Computed values

Task: estimate the vdW-DF3-opt1 result for the (110) surface of Cd2OS (I-42d) (5.8 Å film) (remark: doubtful: it includes the strain energy of another functional's geometry).
Answer: surface energy σ 0.7 J m⁻²

Q: What does PBEsol give for a (101̄1)-oriented Co₂Pd₃ surface (R3̄m, no. 166) (9.2 Å thin film)?
A: The surface energy σ is 2.0 J m⁻².

Q: What does r²SCAN+SOC give for a (100)-oriented Pt₂CuZn surface (I4/mmm, no. 139) (9.9 Å thin film) (remark: doubtful: it includes the strain energy of another functional's geometry)?
A: The surface energy σ is 1.9 J m⁻².

Q: What does PET-OMat-S (machine-learned potential) give for a (010)-oriented Ni₃AgSn₂Bi surface (Cm, no. 8) (6.3 Å thin film)?
A: The surface energy σ is 0.9 J m⁻².